Simulation summary

According to ωB97M-V//r²SCAN+rVV10, a neutral Sb atom on P's site in H-terminated InP(001)-(2×2) (one H atom per surface dimer, 1.39 nm² supercell) (remark: r2SCAN+rVV10 missed its lab check) has a segregation energy from the ninth atomic layer to the top atomic layer (a covered site) (negative if favourable) of -0.02 eV, a segregation energy from the ninth atomic layer to the top atomic layer (a threefold site next to one anion) (negative if favourable) of -0.69 eV, a segregation energy from the ninth atomic layer to the third atomic layer (negative if favourable) of -0.53 eV, a segregation energy from the ninth atomic layer to the fifth atomic layer (negative if favourable) of -0.04 eV and a segregation energy from the ninth atomic layer to the seventh atomic layer (negative if favourable) of -0.11 eV.